GFN1-xTB (tight binding) gives cubic gallium(III) arsenide ([110] axis strained uniaxially by +1.2%) a lowest q = 0 optical phonon frequency ν_opt (minus sign if imaginary) of 207.9 1/cm.

PBEsol predicts that ceria (CeO2) (space group Fm-3m) (-0.75% biaxial strain in the (001) plane) has a lowest q = 0 optical phonon frequency ν_opt (minus sign if imaginary) of 287.9 1/cm.